First-principles data

Within r²SCAN, La₆Na₅O₆Br₁₃ (P2) (treated as non-magnetic) is found to have a density of 4.61 g/cm³ and a cohesive energy of 4.66 eV/atom.
RbIO₃ (R3m) was studied in r²SCAN+rVV10, where its density equals 4.80 g/cm³, its energy above competing phases equals -122 meV/atom and its cohesive energy equals 3.23 eV/atom. Experiment gives it a density of 4.471 g/cm³ (305 K).
barite-type CaSO₄ was studied in r²SCAN, where its density equals 3.20 g/cm³, its energy above competing phases equals 44 meV/atom and its cohesive energy equals 5.08 eV/atom. Experimentally, CaSO4 (Cmcm) has a cohesive energy of 2887.8 kJ/mol (298 K, standard enthalpy of atomisation). Experimentally, CaSO4 (orthorhombic, Cmcm) has a density of 2.96 g/cm³ (298 K).
MoRh₂O₆ (P-31m) was studied in r²SCAN, where its density equals 7.08 g/cm³, its energy above competing phases equals 46 meV/atom and its cohesive energy equals 5.11 eV/atom.